With r²SCAN+D3(BJ), we obtain for a nanosheet of AuGaTe2 [Ibam, No. 72] (2L) an E_vac − E_CBM of 4.49 eV.